{"compound": "(Sn_Ga + F) near the a-SiO2/a-InGaZnO4 interface (model 2)", "system": "depth in a-InGaZnO4 = 6.3 Å, relative to interface 1", "method": "r2SCAN meta-GGA", "remark": "one site in one model; includes a wider rearrangement of the stack; not checked against measurements", "binding energy (positive if bound) relative to interstitial F 7.0 Å into the amorphous InGaZnO4, Fermi level at the VBM of amorphous InGaZnO4 [eV]": 0.54}